DFT results

CaZnSiH (P4/nmm) was studied in r2SCAN, where its ΔE_f equals -0.36 eV atom⁻¹. Within HSE06+D3, PbSb2Te4 (R-3m) is found to have a ΔE_f of -0.21 eV atom⁻¹. Zr4O5N2 (Aea2) was studied in r2SCAN, where its ΔE_f equals -3.06 eV atom⁻¹. Tl4In8Sn3Te19 (C2, monoclinic) was studied in r²SCAN+rVV10, where its ΔE_f equals -0.34 eV atom⁻¹. Within r²SCAN+U, AlTiSbO6 (P4_2nm, tetragonal) is found to have a ΔE_f of -2.70 eV atom⁻¹. Be2GaVO6 (P-1, triclinic) was studied in r2SCAN, where its ΔE_f equals -2.48 eV atom⁻¹. Tl2SrSb4Si4O20 (P-31m) was studied in r²SCAN+rVV10, where its ΔE_f equals -2.25 eV atom⁻¹. NbIn7S2 (P-3m1, trigonal) was studied in r2SCAN, where its ΔE_f equals -0.39 eV atom⁻¹. Within HSE06, ZnBeMn2Ga4Mo3O16 (P3m1, trigonal) is found to have a ΔE_f of -1.99 eV atom⁻¹. Within r2SCAN, BaBi2O (P-3m1, trigonal) is found to have a ΔE_f of -1.30 eV atom⁻¹. TaOF3 (I4/m, tetragonal) was studied in r²SCAN+rVV10, where its ΔE_f equals -3.40 eV atom⁻¹. Within r2SCAN, Al2PS (P4/mmm, tetragonal) is found to have a ΔE_f of -0.58 eV atom⁻¹. AlTaO4 (Pbcn, orthorhombic) was studied in r2SCAN, where its ΔE_f equals -3.21 eV atom⁻¹. Within r2SCAN, Sc4AlN4 (I4/m) is found to have a ΔE_f of -1.74 eV atom⁻¹. Within r²SCAN+rVV10, Pb4Bi3 (I-43d) is found to have a ΔE_f of 0.01 eV atom⁻¹. CaSc4B4ON2 (P-3m1, trigonal) was studied in r2SCAN, where its ΔE_f equals -1.59 eV atom⁻¹. Na3Ag2AuS3 (Pnma, orthorhombic) was studied in r²SCANh, where its ΔE_f equals -0.77 eV atom⁻¹. Co2VSb (Fm-3m) was studied in r2SCAN, where its ΔE_f equals -0.04 eV atom⁻¹. Within r²SCAN+rVV10, ZnBeTe2 (P-4m2, tetragonal) is found to have a ΔE_f of -0.48 eV atom⁻¹. Within r2SCAN, Sr3ScRhO6 (R-3c) is found to have a ΔE_f of -2.85 eV atom⁻¹. Within r²SCAN+U, NiNbSbO6 (P42nm) is found to have a ΔE_f of -2.11 eV atom⁻¹. MnAg2 (P4/nmm, tetragonal) was studied in r2SCAN, where its ΔE_f equals 0.04 eV atom⁻¹. NiPt2O6 (C2/c, monoclinic) was studied in r²SCANh, where its ΔE_f equals -0.63 eV atom⁻¹. CaYIr4 (P63mc) was studied in r2SCAN, where its ΔE_f equals -0.73 eV atom⁻¹. Sc4Ge2O4Te (C2/c, monoclinic) was studied in r2SCAN, where its ΔE_f equals -2.61 eV atom⁻¹. Within r²SCAN+rVV10, U8NbMo2Tc (Pmmm) is found to have a ΔE_f of 0.00 eV atom⁻¹. Within PBEsol, Nb4CN3 (P3m1) is found to have a ΔE_f of -1.05 eV atom⁻¹. NaAg3NiPdO6 (R3c, rhombohedral) was studied in r2SCAN, where its ΔE_f equals -0.71 eV atom⁻¹. Within r²SCAN+rVV10, RhTa5O14 (P2/c) is found to have a ΔE_f of -2.81 eV atom⁻¹. Within r2SCAN, Li2PdSi (P63/mmc) is found to have a ΔE_f of -0.42 eV atom⁻¹. In2SnTa2O6 (R-3, rhombohedral) was studied in r²SCAN+rVV10, where its ΔE_f equals -2.13 eV atom⁻¹. Within r2SCAN, Sc2HfSe4 (Cmmm) is found to have a ΔE_f of -1.77 eV atom⁻¹.